Calculated properties

Crystal	Symmetry	Theory	G [GPa]	Modulus of elasticity [GPa]
Li2Mo2O7	P-1	r²SCAN+U+rVV10	26	68
Al2 Si3 Tb2	R3̄m	r2SCAN	44	112
Cu1 Ge2 N3	Cmc2₁	r2SCAN	79	199
C1 Nb1 Ta1	Pnma	r2SCAN	141	358
Bi1 Ca2 O6 Ta1	R3	r2SCAN	50	127
LaHf2NbN4	R-3m	r2SCAN	148	365
Li17MnTiTa17O36	Cm	r2SCAN	116	286
Ba1 O4 Si1 Sr1	P2₁/c	r2SCAN	46	117
Cr2 Mg1 Pt9	Cmmm	r2SCAN	94	248
Ca2 N2 Zn1	I4/mmm	r²SCAN+rVV10	50	126
Au1 Cs2 F1	Pnma	r²SCAN+rVV10	6	17
Fe8 O23 Sr8	I4/mmm	r2SCAN	88	224
Co14 Li1 Ni6	P3̄m1	r2SCAN	89	233
C2 Ta1 Zr1	R3̄m	PBEsol	208	504
F4 Hg1 Rb2	Cmce	r²SCAN+rVV10	11	29
Gd15 Na1 O48 P1 Ti15	P1	r²SCAN+U	74	193
Ba1 Cd1 Hf1 Te4	Ama2	r²SCAN+rVV10	13	34
Ba2 Fe3 La1 O8	P4/mmm	r²SCAN+U	72	184
Au2 Er1 Tm1	P2₁/m	r2SCAN	27	73
Br1 Sb1 Se1	Pnma	r²SCAN+D4	9	23
TaNbPb	P4/nmm	r2SCAN	28	74
Cd2 N3 Ti4	P3̄m1	r2SCAN	80	204
As1 Fe1 O4	Pnma	r²SCAN+U	44	107
Fe1 O6 Si2 V1	C2/c	r²SCAN+U	61	154